DFT (PBEsol) run on Ge3Si (P3m1), neutral Ge-on-Si antisite, 36-atom cell finished: mean outward shift of the defect site's first shell of neighbours = 0.039 Å, largest shift of a host atom = 0.046 Å
r2SCAN+D3(BJ) run on SnGeS2Se2 (C2/m), neutral Sn vacancy, 36-atom cell (remark: doubtful: the cell, or its vacuum, may be too small for this result) finished: mean outward shift of the defect site's first shell of neighbours = 0.137 Å, largest shift of a host atom = 0.866 Å
r2SCAN meta-GGA run on monoclinic ZrTiWSi₆ (P2), neutral Va_Si (next to 9 Si, 1 Ti, 1 W and 3 Zr), 36-atom cell finished: mean outward shift of the defect site's first shell of neighbours = -0.007 Å, largest shift of a host atom = 0.129 Å
rev-vdW-DF2 run on trigonal WMoS₂Te₂ (P3m1), neutral W_Mo (next to 3 S and 3 Te), 36-atom cell finished: mean outward shift of the defect site's first shell of neighbours = 0.000 Å, largest shift of a host atom = 0.008 Å
DFT-LDA run on trigonal In₃NAs₂ (P3m1), neutral N_As (site 2 of 2), 24-atom cell finished: mean outward shift of the defect site's first shell of neighbours = -0.331 Å, largest shift of a host atom = 0.337 Å
DFT (PBEsol) run on D019 WCo3 (P63/mmc), neutral W vacancy, 24-atom cell finished: mean outward shift of the defect site's first shell of neighbours = -0.036 Å, largest shift of a host atom = 0.066 Å
PBE+D3(BJ) run on ε-InSe (P-6m2), neutral Va_In (site 2 of 2), 32-atom cell finished: mean outward shift of the defect site's first shell of neighbours = -0.746 Å, largest shift of a host atom = 1.350 Å
DFT (PBE) run on trigonal HfTi₂N₃ (P-3m1), neutral Hf_Ti, 24-atom cell finished: mean outward shift of the defect site's first shell of neighbours = 0.030 Å, largest shift of a host atom = 0.053 Å
DFT (PBEsol) run on hexagonal ordered Ge₁.₅Si₁.₅N₄ (P-6), neutral Va_N (next to 1 Ge and 2 Si), 28-atom cell finished: mean outward shift of the defect site's first shell of neighbours = -0.103 Å, largest shift of a host atom = 0.323 Å
DFT (PBE) run on monoclinic ScInSi₂O₇ (C2), neutral Va_Si, 33-atom cell finished: mean outward shift of the defect site's first shell of neighbours = 0.357 Å, largest shift of a host atom = 1.247 Å
DFT (PBE) run on rhombohedral IrCo₃GeSi₃ (R3), neutral Va_Ir, 32-atom cell finished: mean outward shift of the defect site's first shell of neighbours = -0.097 Å, largest shift of a host atom = 0.190 Å
DFT (PBE) run on GeSiO4 (P21/c), neutral Si-on-Ge antisite, 36-atom cell finished: mean outward shift of the defect site's first shell of neighbours = -0.076 Å, largest shift of a host atom = 0.090 Å
DFT-LDA run on Pb2AlNbO6 (P4/mmm), neutral O vacancy (next to 2 Nb), 40-atom cell finished: mean outward shift of the defect site's first shell of neighbours = 0.032 Å, largest shift of a host atom = 0.092 Å
r2SCAN meta-GGA run on triclinic Zn₄Si₃GeN₈ (P1), neutral Va_Si (site 2 of 3), 32-atom cell finished: mean outward shift of the defect site's first shell of neighbours = 0.299 Å, largest shift of a host atom = 0.334 Å
DFT (PBEsol) run on orthorhombic ZnSiO₃ (Imm2), neutral Va_O (site 1 of 4), 30-atom cell finished: mean outward shift of the defect site's first shell of neighbours = -0.237 Å, largest shift of a host atom = 0.808 Å
PBE+D3(BJ) run on trigonal SnHfNb₂S₈ (P3m1), neutral Va_S (site 8 of 8), 48-atom cell finished: mean outward shift of the defect site's first shell of neighbours = -0.057 Å, largest shift of a host atom = 0.713 Å